Simulation summary

Q: What does DFT (r2SCAN) give for InGa3Se4Te2 [Cm]?
A: The volume is 29 Å³ per atom.

Q: What does DFT (r2SCAN) give for monoclinic ordered Sn0.1Si0.3Ge0.6 [Cm, No. 8] (P = 8 GPa)?
A: The volume is 21 Å³ per atom.

Q: What does M06-SX give for monoclinic TaRh [P2_1/m, No. 11]?
A: The computed band gap is 0.0 eV.
When TaRh (phase not stated) is measured, the band gap is 0 eV (a metal, no gap).

Task: estimate the PET-OMat-S (machine-learned potential) result for YZrB4 [P6/mmm].
Answer: volume 11 Å³ per atom

Task: estimate the hybrid DFT (HSE06) result for trigonal TiVN [P3m1, No. 156].
Answer: density of states within about 0.2 eV of the Fermi level 0.252 states/eV per atom, mean Fermi velocity 3.107 10⁵ m/s, shear modulus (Hill average) 119.9 GPa, Young's modulus (Hill average) 309.4 GPa, elastic constant C11 452.1 GPa and elastic constant C12 173.7 GPa

Task: estimate the N12 result for rhombohedral strontium monouranate (remark: without LO-TO splitting).
Answer: highest zone-center phonon frequency 704 cm⁻¹

Q: What does hybrid DFT (HSE06) give for tetragonal IrPtCu2 [P4mm, No. 99]?
A: The lowest optical phonon at the zone centre (negative if imaginary) is 98.65 cm⁻¹.

Task: estimate the DFT (LDA) result for hexagonal KCaScF6 [P-6, No. 174] (remark: without LO-TO splitting).
Answer: highest zone-center phonon frequency 459 cm⁻¹

Q: What does PET-OMAD-S (machine-learned potential) give for RuAu [P-3m1]?
A: The elastic constant C44 is 41.41 GPa, the Poisson's ratio (Hill average) is 0.354, the longitudinal speed of sound in a polycrystal is 4.324 km/s, the transverse speed of sound in a polycrystal is 2.057 km/s and the elastic Debye temperature is 278.1 K.

Q: What does hybrid DFT (HSE06) give for YAlO3 [R-3c] (-1.2% biaxial strain in the (0001) plane)?
A: The lattice constant a is 5.190 Å, the lattice constant c is 12.70 Å, the density is 5.514 g/cm³, the mean distance to the nearest neighbour is 1.941 Å, the shortest distance from Al to its first shell of neighbours is 1.872 Å and the longest distance from Al to its first shell of neighbours is 1.872 Å.
Experimentally, unstrained YAlO3 (perovskite, Pnma) has a density of 5.35 g/cm³ (from unit-cell volume).

Task: estimate the r²SCAN+SOC result for cubic AgSn2 [Fm-3m, No. 225] ((111) biaxial strain, ε = +0.8%).
Answer: computed band gap 0.0 eV

Q: What does RPA@r²SCAN give for orthorhombic LiSiNO [Pmmn, No. 59]?
A: The formation energy is -1.8 eV per atom.

Task: estimate the DFT (PBEsol) result for monoclinic Ta2W [C2/m, No. 12].
Answer: volume 17 Å³ per atom

Task: estimate the DFT (PBEsol) result for rhombohedral Mn2Hg2STe3 [R3m, No. 160].
Answer: density of states within about 0.2 eV of the Fermi level 0.209 states/eV per atom, spin polarisation near the Fermi level -19.72 % and largest spin moment on one atom 4.183 μB

Task: estimate the DFT (LDA) result for tetragonal HfPtZnCu [I-4m2, No. 119] (remark: doubtful: it includes the strain energy of another functional's geometry).
Answer: formation energy -0.5 eV per atom

Q: What does SG4 give for cubic ScAgCuIn [F-43m, No. 216] ((001) biaxial strain, ε = +2%)?
A: The volume is 18 Å³ per atom.